{"formula": "PtNi2Cu3", "sg": "Cm, monoclinic", "xc": "vdW-DF-C09", "remark": "doubtful: it includes the strain energy of another functional's geometry", "formation energy per atom [eV/atom]": -0.01}
{"formula": "TiMnFeAl", "sg": "F-43m", "case": "(110) surface, 6.2 Å film", "xc": "PBEsol", "remark": "doubtful", "DOS near E_F (about ±0.2 eV) [states/eV per atom]": 1.057, "spin polarisation near the Fermi level [%]": -30.39, "maximum spin magnetic moment on a single atom [μ_B]": 2.797}
{"formula": "YAgSn2Se4", "sg": "P2/m, monoclinic", "case": "neutral V_Y, 32-atom cell", "xc": "r2SCAN", "computed maximum bandgap in the neighbourhood of the Fermi energy [eV]": 0.773, "computed E_gap (HOMO-LUMO) [eV]": 0.000}
{"formula": "Au5Cu2", "sg": "C2/c, monoclinic", "case": "(001) slab, 10.8 Å film", "xc": "HSE06", "remark": "doubtful: it includes the strain energy of another functional's geometry", "surface energy [J/m²]": 1.01}
{"formula": "Cs2MgCl4", "sg": "I4/mmm", "case": "(001) surface, 8.4 Å film", "xc": "HSE06", "VBM depth below vacuum [eV]": 6.56}
{"formula": "HfRh6Sb", "sg": "P4/mmm, tetragonal", "case": "neutral V_Sb, 32-atom cell", "xc": "PBEsol", "DOS near E_F (about ±0.4 eV) [states/eV per atom]": 0.868}
{"formula": "La2Pt3PdSn2", "sg": "P3m1, trigonal", "case": "(11-20) slab, 4.6 Å film", "xc": "HSE06", "DOS near E_F (about ±0.2 eV) [states/eV per atom]": 0.501}
{"formula": "CoPt2Cu", "sg": "R3m, rhombohedral", "case": "(11-20) slab, 8.0 Å film", "xc": "r2SCAN", "computed bandgap energy [eV]": 0.00}
{"formula": "BaMgS2", "case": "(001) slab, about 9 Å thick (on the ordered crystal's own axes)", "xc": "HSE06", "VBM depth below vacuum [eV]": 5.00}
{"formula": "In4Ga3Te6Se", "sg": "P-1, triclinic", "xc": "optB86b-vdW", "DOS near E_F (about ±0.4 eV) [states/eV per atom]": 0.455}
{"formula": "Zr2TiGe2", "sg": "P4/mbm, tetragonal", "case": "(100) slab, 10.4 Å film", "xc": "HSE06", "remark": "doubtful: it includes the strain energy of another functional's geometry", "surface energy [J/m²]": 2.33}
{"formula": "Mg2Pb3S5", "sg": "C2/m, monoclinic", "case": "neutral V_Pb (site 2 of 2), 40-atom cell, from the pure elements", "xc": "r2SCAN", "E_form [eV]": 2.20}